Formula & Case & Functional & Remark & Electronic reaction energy [eV] & Reaction free energy with each gas at 1 bar (200 °C) [eV] & Reaction free energy with each gas at 1 bar (300 °C) [eV] & Reaction free energy with each gas at 1 bar (400 °C) [eV] \\
\hline
the reaction Rh(CH2CHCH2)(CO)2(g) + 21/2 H2O2(g) → Rh(s) + 5 CO2(g) + 13 H2O(g) & - & RPBE//rev-vdW-DF2 & this method missed its lab check, putting depositions too far uphill & -34.29 & -38.31 & -39.12 & -39.90 \\
reaction TiCl4(g) + 5/2 SiH4(g) → TiSi2(s) + 1/2 SiCl2(g) + 7/2 H2(g) + 3 HCl(g) & - & optB88-vdW//rev-vdW-DF2 & this method missed its lab check, putting depositions too far uphill & 3.25 & 1.19 & 0.79 & 0.39 \\
MoCl$_{4}$/BH$_{3}$ process for Mo, MoCl$_{4}$(g) + 4 BH$_{3}$(g) → Mo(s) + 4 BH$_{2}$Cl(g) + 2 H$_{2}$(g) & - & optB88-vdW//rev-vdW-DF2 & this method missed its lab check, putting depositions too far uphill & -3.02 & -3.58 & -3.68 & -3.78 \\
reaction Ru(C6H6)(chd)(g) + 24 N2O(g) → Ru(s) + 12 CO2(g) + 7 H2(g) + 24 N2(g) & chd: 1,3-cyclohexadiene & rev-vdW-DF2 & this method missed its lab check, putting depositions too far uphill & -54.81 & -69.24 & -71.77 & -74.37 \\
reaction 3 Mo(N(CH3)2)4(g) + SiH3CH3(g) → Mo3Si(s) + 12 CH3NCH2(g) + 7 H2(g) + CH4(g) & - & r²SCAN+rVV10//rev-vdW-DF2 & this method missed its lab check, putting depositions too far uphill & 9.37 & -3.58 & -5.86 & -8.15 \\
the reaction Ir(acac)3(g) + 5 AlH(CH3)2(g) → IrAl(s) + 4 AlH2(CH3)(g) + 3 CH2CCHCCH(g) + 6 CO(g) + 12 H2(g) & acac: acetylacetonate & r²SCAN+rVV10//rev-vdW-DF2 & this method missed its lab check, putting depositions too far uphill & 25.28 & 9.37 & 6.73 & 4.09 \\
reaction 10 TaN(s) + N2H4(g) → 2 Ta5N6(s) + 2 H2(g) & - & RPBE//rev-vdW-DF2 & not checked against measurements & -1.18 & -2.27 & -2.39 & -2.51 \\
reaction 1/6 AlH3(N(CH3)3)(g) + IrCl(CO)3(g) → Ir(s) + 1/6 AlCl3(g) + 1/6 N(CH3)3(g) + 3 CO(g) + 1/2 HCl(g) & - & r²SCAN+rVV10//rev-vdW-DF2 & this method missed its lab check, putting depositions too far uphill & 1.51 & -0.37 & -0.72 & -1.08 \\
reaction 5 Al(C2H5)3(g) + TiI4(g) → TiAl(s) + 4 Al(C2H5)2I(g) + 7 C2H2(g) + 21/2 H2(g) & - & r²SCAN+rVV10//rev-vdW-DF2 & this method missed its lab check, putting depositions too far uphill & 22.21 & 9.98 & 7.96 & 5.91 \\
the reaction Ni(EtCp)2(g) + Si2H6(g) → NiSi2(s) + 2 cyclo[C(CCH2)CHCHCHCH](g) + 6 H2(g) & - & optB88-vdW//rev-vdW-DF2 & this method missed its lab check, putting depositions too far uphill & 3.87 & -0.55 & -1.29 & -2.04 \\
the reaction SiH3Cl(g) → 3/4 Si(s) + 1/4 SiCl4(g) + 3/2 H2(g) & - & rev-vdW-DF2 & not checked against measurements & -0.21 & -0.53 & -0.59 & -0.65 \\
reaction Ni(PF3)4(g) + 2 SiH3Cl(g) → NiSi(s) + 4 PF3(g) + SiCl2(g) + 3 H2(g) & - & r²SCAN+rVV10//rev-vdW-DF2 & this method missed its lab check, putting depositions too far uphill & 3.16 & -0.56 & -1.25 & -1.93 \\
reaction Rh(C2H4)2Cp(g) + AlCl3(g) + 2 H2(g) → RhAl(s) + CpH(g) + 2 C2H4(g) + 3 HCl(g) & - & optB88-vdW//rev-vdW-DF2 & this method missed its lab check, putting depositions too far uphill & 1.38 & -0.13 & -0.45 & -0.75 \\
reaction Ti(CH3)Cl3(g) + 13/2 [AlH(CH3)2]2(g) → Al3Ti(s) + 7 Al(CH3)3(g) + 3 Al(CH3)2Cl(g) + 13/2 H2(g) & - & rev-vdW-DF2 & this method missed its lab check, putting depositions too far uphill & 2.59 & -3.94 & -5.20 & -6.45 \\
reaction Co(CO)3(NO)(g) + HCHO(g) → Co(s) + CO2(g) + 3 CO(g) + H2(g) + 1/2 N2(g) & - & RPBE//rev-vdW-DF2 & this method missed its lab check, putting depositions too far uphill & -0.12 & -2.54 & -2.98 & -3.42 \\
the reaction 3 Ir(C2H4)2Cp(g) + 5 SiH3N(CH3)2(g) → Ir3Si5(s) + 3 CpH(g) + 17/2 C2H4(g) + 5 HCN(g) + 27/2 H2(g) & - & optB88-vdW//rev-vdW-DF2 & this method missed its lab check, putting depositions too far uphill & 7.78 & -8.80 & -11.72 & -14.65 \\
the reaction 1/2 TiSi2(s) + SiH2Cl2(g) → 2 Si(s) + 1/2 TiCl4(g) + H2(g) & - & optB88-vdW//rev-vdW-DF2 & this method missed its lab check, putting depositions too far uphill & -0.43 & -0.65 & -0.69 & -0.73 \\
reaction 2 Ru(C6H6)(chd)(g) + 9 SiH2Cl2(g) → Ru2Si3(s) + 4 C6H6(g) + 6 SiHCl3(g) + 8 H2(g) & chd: 1,3-cyclohexadiene & rev-vdW-DF2 & this method missed its lab check, putting depositions too far uphill & -5.88 & -10.15 & -10.90 & -11.66 \\
the reaction Co(CO)3(NO)(g) + 3/2 Al(CH3)2Cl(g) → CoAl(s) + 1/2 AlCl3(g) + HCN(g) + 4 CO(g) + 2 H2(g) + CH4(g) & - & rev-vdW-DF2 & this method missed its lab check, putting depositions too far uphill & 2.68 & -1.33 & -2.04 & -2.75 \\
reaction 12 TiAl(s) + AlH(CH3)2(g) → 13/2 TiAl2(s) + 7/2 TiH2(s) + 2 TiC(s) & - & rev-vdW-DF2 & this method missed its lab check, putting depositions too far uphill & -7.68 & -6.31 & -5.96 & -5.62 \\
reaction Ni(dmap)2(g) → Ni(s) + 2 CH3N(CH3)CH2C(CH3)O(g) + H2(g) & dmap: 1-dimethylamino-2-propoxide & rev-vdW-DF2 & this method missed its lab check, putting depositions too far uphill & 1.03 & -1.21 & -1.61 & -2.01 \\
reaction Cu(hfac)(vtms)(g) + 3 Al(C2H5)3(g) → CuAl2(s) + Al(C2H5)2(hfac)(g) + vtms(g) + 7 C2H4(g) + 7/2 H2(g) & hfac: hexafluoroacetylacetonate, vtms: vinyltrimethylsilane, SiC5H12 & RPBE//rev-vdW-DF2 & this method missed its lab check, putting depositions too far uphill & 3.17 & -3.02 & -4.10 & -5.17 \\
reaction 4 Al(CH3)3(g) + 1/2 [ScI3]2(g) → Al3Sc(s) + AlI3(g) + 6 C2H6(g) & - & optB88-vdW//rev-vdW-DF2 & this method missed its lab check, putting depositions too far uphill & -2.74 & -2.41 & -2.43 & -2.43 \\
reaction 5 Rh(acac)(CO)2(g) + 3 SiHCl3(g) + 11/2 H2(g) → Rh5Si3(s) + 5 CH3CCH(g) + 5 CH2CO(g) + 10 CO(g) + 9 HCl(g) + 5 H2O(g) & acac: acetylacetonate & rev-vdW-DF2 & this method missed its lab check, putting depositions too far uphill & 23.16 & 6.40 & 3.18 & 0.00 \\